DFT results

A substitutional Nb impurity at the La site in rhombohedral perovskite lanthanum aluminium oxide (on 1 of 8 sublattice sites) was studied in TM (remark: doubtful: it includes the strain energy of another functional's geometry), where its substitutional energy equals 6.59 eV.